1. FeO2Sr [P4/mmm, No. 123], (001) plane strained biaxially by +0.8%: WC magnetization M 0.75 Bohr magnetons per atom
2. AuLa2Mn3Si4 [P-4m2, No. 115]: GGA-PBE magnetization M 0.63 Bohr magnetons per atom
3. O6Pb2RuTi [Pmm2, No. 25], (001) plane strained biaxially by -0.8%: r²SCAN magnetization M 0.20 Bohr magnetons per atom
4. TiVO4 [Cmmm], +1% uniaxial strain along [001], other dimensions held: GGA-PBE magnetization M 0.17 Bohr magnetons per atom
5. O6RuSr2Zr [P4/mmm, No. 123]: r²SCAN+rVV10 (remark: doubtful) magnetization M 0.22 Bohr magnetons per atom
6. hexagonal Gd2O3 [P-3m1, No. 164], +0.8% uniaxial deformation along [0001]: GGA-PBE magnetization M 2.80 Bohr magnetons per atom
7. Co6P3W2 [Pmmn, No. 59]: GGA-PBE magnetization M 0.15 Bohr magnetons per atom
8. infinite-layer CaCoO2 [P4/mmm, No. 123]: DFT-LDA magnetization M 0.48 Bohr magnetons per atom